## α-quartz SiO2(0001) with 9.7 OH per nm² before adsorption, all in geminal Si(OH)2 pairs, after taking up 5.6 HCl per nm², 1.44 nm² surface cell
r2SCAN+rVV10 results
remark: from a provisional projection
mean Cl-H ICOHP (added Cl bonded to 1 H): -7.12 eV
mean Cl-H bond order ICOBI (added Cl bonded to 1 H): 0.79